PBEsol gives MnGa2PbO6 (space group P-6m2, hexagonal) an atomic volume of 12.1 Å³ per atom.
BLYP predicts that CsCl-type AuLi has an atomic volume of 16.5 Å³ per atom.